Computed values

compound & system & functional & remark & standard deviation over sites of the formation energy (charge +1) [eV] & standard deviation over sites of the formation energy (charge -1, counting only the hydride at -1) [eV] \\
\hline
interstitial H in amorphous InGaZnO4 of low density (5.24 g/cm³) & Fermi level at the conduction band minimum, against ½H2 & DD-PBE0 & a learned potential made the glass; not checked against measurements & 0.25 & 0.29 \\